With ωB97M(2)//PBE0-D3(BJ), we obtain for the gas-phase reaction Zn(C2H5)(dmap) → ZnH(C2H5) + CH3N(CH3)CH2C(CH3)O (dmap: 1-dimethylamino-2-propoxide) (remark: not checked against measurements) a reaction enthalpy at 298 K of 155.5 kJ/mol.
With PW6B95-D3(BJ)//ωB97X-D3(BJ), we obtain for the gas-phase reaction Al(C2H5)3 + HCl → Al(C2H5)2Cl + C2H6 a reaction enthalpy at 298 K of -188.1 kJ/mol.